Simulation summary

monoclinic InGaZnO4 (IGZO) [P2/m, no. 10], Ir-for-Ga substitution (Ir_Ga), Ga and Zn ordered in rows, charge +1, spin 1/2, about Cs symmetry, nucleus: Zn with 4 O at 1.95 to 2.05 Å, 3.45 Å from the atom with the most spin, mean of 2 alike by DD-PBE0 on HSE06 geometries (remark: the isotropic part lacks core polarization) => isotropic hyperfine coupling constant of ⁶⁷Zn 7.05 MHz, ⁶⁷Zn anisotropic hyperfine constant b (A∥ = a + 2b) 0.95 MHz
reaction in which HF cleaves the Ti–N bond of Ti(OH)3-NH2, a model fragment of an oxidised titanium nitride surface, in an aqueous medium, 3 further explicit waters, etchant at 1 mol/L, a path on which the metal first binds the new group by LC-ωPBE-D3(BJ)/SMD//B3LYP-D4 (remark: this method missed its lab check; the change with temperature is unreliable; the metal has fewer neighbors than in many solids, so may react far more easily than its film; the metal may hold too few waters; ωB97M-V's barriers on metals are below measured ones) => log₁₀(k_TST/s⁻¹) per bond (80 °C, [etchant] = 1 M) 7.5
hydroxylated α-cristobalite SiO2(101) with 4.9 single silanols per nm², reaction O-SiMe3* + N2O → O-SiMe2(OMe)* + N2 (oxidant's insertion; following O-H* + SiMe3(NMe2) → O-SiMe3* + HNMe2; the grafted Si is bonded to one O of the surface), 1.63 nm² cell by transition-state theory on ωB97M-V//r²SCAN+rVV10 (remark: not checked against measurements) => log10(k/s⁻¹) from the adsorbed state at 300 °C -12.0, log10(k/s⁻¹) from the adsorbed state at 400 °C -8.5
amorphous In-Ga-Zn oxide (In:Ga:Zn = 1:1:2), O atom (neighbours Ga at 1.86 Å (which has 4 O), Zn at 1.93 Å (4 O), Zn at 1.98 Å (4 O), Zn at 2.27 Å (4 O); 2.73 Å from the defect) at an O vacancy (charge 0; the missing O was bonded to 1 Ga and 2 Zn; nearest metals Ga at 1.5 Å, Zn at 1.6 Å, Zn at 1.7 Å, Zn at 3.2 Å and Ga at 3.3 Å), 1 eV broadening, energy scale calibrated to ZnO's measured peak by r²SCAN with half a core hole (remark: not checked against measurements; a learned potential made the glass) => cross section at the 1st of 4 maxima in the O K-edge NEXAFS spectrum 1.20 Mb, absolute height of the 2nd of 4 peaks in the oxygen K-edge absorption spectrum 1.15 Mb, peak absorption cross section σ_peak at the oxygen K edge (3rd peak out of 4) 0.43 Mb, O K-edge absorption cross section at the 4th of 4 peaks 0.41 Mb
reaction CpH* → (Cp)* + H* on Si-terminated hexagonal MoSi2(10-11) by rev-vdW-DF2 => length of the breaking C-H bond in the transition state 1.67 Å, magnitude of the TS imaginary frequency with the slab atoms held fixed 759 1/cm, net Bader charge of the adsorbate at the transition state -1.07 e, zero-point energy correction to the forward activation energy -0.20 eV
ligand dissociation AlH3(N(CH3)3)* → AlH3* + N(CH3)3* on the Al/Ir-terminated (110) facet of IrAl by optB88-vdW//rev-vdW-DF2 (remark: this method puts whole depositions too far uphill; a bond is so stretched that an adsorbate may be little more than its pieces) => ΔE_rxn (species adsorbed separately) 0.21 eV
H transfer from adsorbed Mo(N(CH3)2)4 to the surface to form Mo(CH3NCH2)(N(CH3)2)3* + H* on Mo(110) already covered with 9.1 C atoms/nm², 1.75 nm² cell by harmonic transition-state theory on r²SCAN+rVV10//rev-vdW-DF2 (remark: the same calculation in rev-vdW-DF2 missed its lab check on clean surfaces' barriers; the surface itself rearranges; the layer rearranges into a lower form than its reference; the layer has a lower arrangement that the search missed; counts from the reactant's rearranged layer; may include a further rebuilding of the surface) => log10 of the reverse rate constant in s⁻¹ at 300 °C, per site at unit coverages -0.6
SiF3I on Co/Si-terminated CoSi(100) by r²SCAN+rVV10//rev-vdW-DF2 (remark: the same calculation in rev-vdW-DF2 missed its lab check on binding energies; the slab's lower magnetic state isn't used) => ΔG_ads (harmonic approximation, 200 °C, 10 Pa) 0.39 eV, ΔG_ads (harmonic approximation, 300 °C, 10 Pa) 0.63 eV, ΔG_ads (harmonic approximation, 400 °C, 10 Pa) 0.87 eV
gas-phase protolysis Co(acac)2 + N2H4 → Co(NH2NH)(acac) + Hacac, Hacac: acetylacetone (enol), acac: acetylacetonate by ωB97M-V//ωB97X-D3(BJ) (remark: this method missed its lab check on transition metals' reaction enthalpies; a ground state's spin is unsure) => enthalpy of reaction at 298 K 139.4 kJ mol⁻¹, ΔGr at 1 bar and 100 °C 122.3 kJ mol⁻¹, ΔGr at 1 bar and 200 °C 117.5 kJ mol⁻¹, ΔGr at 1 bar and 300 °C 112.6 kJ mol⁻¹, ΔGr at 1 bar and 400 °C 107.6 kJ mol⁻¹
silicon substituting for aluminum at the Σ3 (112)[1-10] symmetric tilt grain boundary in L1_2 Al3Sc, substituting for Al 1.8 Å from the boundary plane, one solute atom per 1.64 nm² by r2SCAN (remark: not checked against measurements) => impurity segregation energy with respect to a substitutional lattice site in bulk Al3Sc (negative if bound) -0.23 eV
the aqueous cleavage of the Si-C bond of Si(OH)3-C(SiH3)3 (a cluster model of SiC or SiCO) by HF2⁻, 3 further explicit waters, etchant at 1 mol/L, associative path by r²SCAN-D4/SMD//B3LYP-D4 (remark: this method missed its lab check) => activation free energy at 25 °C (largest rise from the reactants or any earlier minimum) 73.6 kJ mol⁻¹, log₁₀(k_TST/s⁻¹) per bond (25 °C, [etchant] = 1 M) -0.1
silicon (100)-(2×1) surface with one NH2 group and one hydrogen atom per dimer and the groups lined up on one side of the row, band of the wag of NH2 bonded to Hf and Si (one mode per cell) at the reacting site after the step N-H* + HfCl4 → N-HfCl3* + HCl, 1.2 nm² cell by PBEsol (remark: not checked against measurements; the product may have lower forms; rough, from few k-points) => IR intensity per cell summed over both in-plane directions 350 km/mol